Simulation summary

PET-OMat, on slabs that it relaxed and DFT didn't gives CsGdO2 (R3m) a ⟨γ⟩_Wulff (MLIP-only slab relaxation) of 0.16 J m-2, a Wulff area fraction of the predominant crystal form, from slabs optimized solely with a machine-learned interatomic potential of 64 %, a Wulff shape flatness (slabs relaxed with an MLIP only) of 3.97, an equilibrium morphology elongation from slabs optimized solely with a machine-learned force field of 1 and a Wulff shape sphericity from slabs relaxed only with a machine-learned potential of 0.66.